At the DFT-r2SCAN level, BaCaZn (I4mm, no. 107) shows a wavelength of the reflectance dip of 670 nm and a reflectance at the dip minimum of 61 %. According to r2SCAN+rVV10, BiSe2Y3 (P-3m1, no. 164) has a wavelength of the reflectance dip of 480 nm and a reflectance at the dip minimum of 25 %. At the DFT-r2SCAN level, Au2Sn2Sr (P21/m, no. 11) shows a wavelength of the reflectance dip of 470 nm and a reflectance at the dip minimum of 46 %. At the DFT-r2SCAN level, Ag3Cu2Sc3 (P-62m, no. 189) shows a wavelength of the reflectance dip of 720 nm and a reflectance at the dip minimum of 52 %.